## CsRbSnF6(11-20) (P3m1), d_slab = 12.4 Å
GGA-PBEsol results
ionization potential (IP): 8.04 eV

## MgZnSi2O6 (R3), V substituting for Si (site 1 of 2), 12.5% V
GGA-PBEsol results
unit-cell parameter a: 4.788 angstrom
lattice parameter c: 13.69 angstrom
avg. dopant–NN distance (6 neighbors): 1.911 angstrom
ΔV/V (per-atom volumes): 1.532 %

## rutile TiO2(100) (P42/mnm), d_slab = 13.8 Å
LAK results
remark: doubtful: it includes the strain energy of another functional's geometry
surface energy: 1.12 J/m2
measured: TiO2 (rutile, P42/mnm): mean surface energy 2.2 J/m² (anhydrous surface)

## Si6C5Ge (Pmm2), neutral carbon-site vacancy (V_C) (site 1 of 3), vs. pure elements, 48 atoms/cell
MACE-MPA-0 (machine-learned potential) results
ΔE_f: 2.59 eV

## CdHgSTe (P2), phosphorus at the tellurium position (P_Te) (next to 2 Cd and 2 Hg), substituted fraction x = 1/6
GGA-PBE results
unit-cell parameter a: 7.743 angstrom
unit-cell parameter b: 4.225 angstrom
lattice parameter c: 10.05 angstrom
avg. dopant–NN distance (4 neighbors): 2.599 angstrom
ΔV/V (per-atom volumes): -3.115 %

## sellaite (MgF2), (001) slab, d_slab = 7.6 Å
HSE06+D3(BJ) results
electron affinity χ: 1.52 eV

## WMoS2Se2 (P-6m2), As substituting for Se, 1 in 8
r2SCAN+D3(BJ) results
calculated HOMO-LUMO energy gap ΔE_HL: 0.000 eV

## t-ZrO2
HSE06@PBE results
calculated band gap: 6.06 eV
measured: band gap 5.8 eV (tetragonal)

## LiCuS(101) (P42/mmc), d_slab = 9.5 Å
GGA-PBEsol results
surface energy: 0.32 J/m2

## TaNbAl6 (P4/mmm), neutral niobium-site vacancy (V_Nb), vs. pure elements, 32 atoms/cell
GGA-PBE results
ΔE_f: 2.52 eV

## GeSiO4(110) (C2221), d_slab = 15.0 Å
GGA-PBE results
ionization potential (IP): 8.43 eV

## Ti2CN (R-3m), phosphorus at the carbon position (P_C), substituted fraction x = 1/7
LDA results
remark: doubtful: it includes the strain energy of another functional's geometry
substitution energy E_sub: 1.60 eV

## α2-Ti3Al, magnesium at the titanium position (Mg_Ti), -2.25% biaxial strain in the (0001) plane, 1/18 doping
GGA-PBEsol results
unit-cell parameter a: 5.555 angstrom
lattice parameter c: 4.684 angstrom
avg. dopant–NN distance (12 neighbors): 2.839 angstrom
ΔV/V (per-atom volumes): 0.503 %

## CuAuAgSn (F-43m)
GGA-PBEsol results
density of states within about 0.4 eV of the Fermi energy: 0.245 states/eV per atom
mixing energy relative to Cu2AgSn and Au2AgSn in the Fm-3m structure: 29.93 meV per atom

## orthorhombic PdSi(010), d_slab = 13.8 Å
GGA-PBE results
work function Φ: 4.65 eV

## CsCl-type RuSi (Pm-3m), Ge substituting for Si, 1 in 16
r²SCAN results
substitution energy E_sub: 0.94 eV